When Cs2KBa2W2O8(AsO4) (space group P-1) is calculated with r2SCAN0, the electronic permittivity is 2.52, the lowest optical vibration at Γ is 26 cm⁻¹ and the highest vibration at Γ, with the longitudinal shift is 987 cm⁻¹. When monoclinic MgInGaSnN4 (space group Pc) is calculated with r2SCANh, the electronic permittivity is 5.63, the lowest optical vibration at Γ is 106 cm⁻¹ and the highest vibration at Γ, with the longitudinal shift is 720 cm⁻¹. We ran HSE06, on the structure from r2SCAN+U on trigonal Be18Al3CrO24 (space group P-31m) and found that its electronic permittivity is 3.05. When monoclinic BiAsO3 (space group P2_1/c) is calculated with r2SCAN, the electronic permittivity is 5.05.